Computed values

(010) orthorhombic dinickel silicide surface in Pnma, orthorhombic, slab thickness = 5.6 Å | SevenNet-0 (machine-learned potential) | γ_surf 1.7 J/m²
GeBiSbTe4 in R3m | rev-vdW-DF2 | calculated band gap 0.4 eV; vs experimental value: GeBiSbTe4 (trigonal, R-3m): band gap 0.2 eV
Al4TeSeS2 in P3m1, neutral Al vacancy (site 4 of 4), 32-atom cell | PBE+D3(BJ) (remark: doubtful) | total magnetic moment per cell 0.334 μ_B | largest local magnetic moment (spin contribution) 0.067 μ_B
(110) CuAu-type LiBi surface, slab thickness = 14.1 Å | AM05 | electron work function 3.6 eV